DFT results

## clean (110) surface of tungsten, tetrakis(dimethylamido)hafnium adsorbed on a full inhibitor layer of ethanethiol (bound by EtSH → C2H5S* + ½ H2; 6.1 per nm²), less one molecule per cell,, 1.48 nm² periodic slab model
r2SCAN+rVV10 results
closest approach of the molecule's Hf to any inhibitor H atom: 3.34 angstrom
h(Hf) of the precursor above the uppermost heavy atom of the unperturbed layer: 3.4 angstrom
Bader net charge of the adsorbate: 0.02 e

## bare Cu(111), HfCl4 adsorbed on a full inhibitor layer of butylamine (bound by BuNH2 → C4H10N* + ½ H2; 6.1 per nm²), 1.48 nm² cell
r2SCAN+rVV10 results
closest approach of the molecule's Hf to any inhibitor H atom: 2.92 angstrom
h(Hf) of the precursor above the uppermost heavy atom of the unperturbed layer: 3.7 angstrom
Bader net charge of the adsorbate: -0.01 e

## clean (0001) surface of ruthenium, HfCl4 adsorbed on a full inhibitor layer of hexanethiol (bound by HexSH → C6H13S* + ½ H2; 5.7 per nm²), 1.57 nm² periodic slab model
r2SCAN+rVV10 results
closest approach of the molecule's Hf to any inhibitor H atom: 2.81 angstrom
h(Hf) of the precursor above the uppermost heavy atom of the unperturbed layer: 3.6 angstrom
Bader net charge of the adsorbate: -0.04 e

## clean (0001) surface of cobalt, HfCl4 adsorbed on a full inhibitor layer of butanal (bound by butanal → C4H7O* + ½ H2; 6.1 per nm²), less one molecule per cell,, 1.47 nm² periodic slab model
r2SCAN+rVV10 results
remark: the reference layer relaxed to a lower form
closest approach of the molecule's Hf to any inhibitor H atom: 3.21 angstrom
h(Hf) of the precursor above the uppermost heavy atom of the unperturbed layer: 3.0 angstrom
Bader net charge of the adsorbate: 0.00 e